| compound | theory | remark | min. N-N interatomic distance, d_min [Å] | shortest nitrogen-tantalum distance [Å] | min. Ta-Ta interatomic distance, d_min [Å] |
|---|---|---|---|---|---|
| (44-81) twin grain boundary in WC-structured TaN | DFT (r2SCAN) | a lower structure may exist | 2.48 | 1.95 | 2.71 |